DFT results

formula & symmetry & functional & flatness of the minimum-surface-energy crystal shape & Wulff area fraction of the main facet family [%] & area-weighted mean surface energy from the Wulff construction [J/m^2] \\
\hline
Ag$_{2}$HgS$_{2}$Se$_{2}$Sn & C2 & r2SCAN+rVV10 & 1.21 & 30 & 0.41 \\